DFT results

Task: estimate the r²SCAN result for TiCoGe [P-62m] (-1.2% uniaxial strain along [11-20]).
Answer: density of states within about 0.2 eV of the Fermi level 0.594 states/eV per atom, spin polarisation near the Fermi level 13.91 %, largest spin moment on one atom 0.671 μB, energy relative to the unstrained cell 1.192 meV/atom and uniaxial stress, positive in tension -2.414 GPa